DFT results

Within DFT-r2SCAN, an O atom (bonded to 3 Ga; 2.78 Å from the defect) at an O vacancy (charge 0; the missing O was bonded to 3 Ga; nearest metals Ga at 1.5 Å, Ga at 1.8 Å, Ga at 2.4 Å, Zn at 3.2 Å and Ga at 3.5 Å) in Ga-Zn-O in the amorphous phase (Ga:Zn at. ratio 5:1) (remark: such values missed their lab check; a learned potential made the glass) is found to have a NQCC C_Q for ¹⁷O of 5.97 MHz and a quadrupolar asymmetry of 0.12.